Task: estimate the DD-RSH-CAM result for potassium zinc phosphide (KZnP) in P6<sub>3</sub>/mmc (fixed RbZnP cell).
Answer: calculated direct band gap 1.410 eV

Q: What does N12-SX give for yttrium gallium oxide (YGaO<sub>3</sub>) in Pcca?
A: The calculated direct band gap is 5.561 eV.

Q: What does DFT-LDA give for La<sub>3</sub>Au<sub>3</sub>SbP<sub>2</sub>H<sub>3</sub> in R3 (fixed La<sub>3</sub>Au<sub>3</sub>SbAs<sub>2</sub>H<sub>3</sub> cell)?
A: The calculated direct band gap is 0.327 eV.

Q: What does HISS give for Cs2P2SO5 in Imm2 (-2% biaxial strain in the (001) plane)?
A: The calculated direct band gap is 6.281 eV.

Task: estimate the DFT (PBEsol) result for yttrium gallium nitride (YGaN<sub>2</sub>) in P-4m2 ([100] axis strained by +1%, remaining dimensions unchanged).
Answer: calculated direct band gap 1.678 eV

Task: estimate the QSGW result for ordered In<sub>0.25</sub>Ga<sub>0.75</sub>P<sub>0.25</sub>As<sub>0.75</sub> in Pmm2.
Answer: calculated direct band gap 1.621 eV

Q: What does TASK give for GeSiN<sub>2</sub>O in Cm ((001) plane strained biaxially by +1.5%, remaining dimensions unchanged)?
A: The calculated direct band gap is 5.133 eV.

Task: estimate the B1WC result for half-Heusler TiPtGe ([110] axis strained by +1.5%, remaining dimensions unchanged).
Answer: calculated direct band gap 2.621 eV

Task: estimate the r2SCAN meta-GGA result for ordered ZnS<sub>0.5</sub>Se<sub>0.5</sub> in P3m1 (uniaxial strain ∥ [0001]: +1.5%).
Answer: calculated direct band gap 1.996 eV

Q: What does mTASK give for potassium lithium tin telluride (K<sub>2</sub>Li<sub>2</sub>SnTe<sub>4</sub>) in Fmm2 ((001)-plane biaxial strain: +1.2%)?
A: The calculated direct band gap is 2.224 eV.

Task: estimate the r2SCAN0 result for ordered In<sub>0.6</sub>Al<sub>0.4</sub>As<sub>0.2</sub>Sb<sub>0.8</sub> in R3m ((10-10)-plane biaxial strain: -2%).
Answer: calculated direct band gap 1.079 eV

Q: What does revPBE0 give for spinel zinc gallate (under 1.5 GPa pressure)?
A: The calculated direct band gap is 5.376 eV.